{"formula": "ALD surface step N2H4* + O* → NH2NH* + OH* on Ru(0001) with 11.8 nm⁻² of preadsorbed O", "case": "1.02 nm² of surface per periodic cell", "xc": "harmonic transition-state theory on rev-vdW-DF2", "remark": "this method missed its lab check on clean surfaces' barriers; the barrier may be too low, as DFT didn't follow the whole path", "log10 of the forward rate constant in s⁻¹ (200 °C, per site at unit coverages)": 4.9, "log10 of the forward rate constant in s⁻¹ (300 °C, per site at unit coverages)": 6.3, "log10 of the forward rate constant in s⁻¹ (400 °C, per site at unit coverages)": 7.2, "log10 of the backward rate constant in s⁻¹ (300 °C, per site at unit coverages)": 4.3}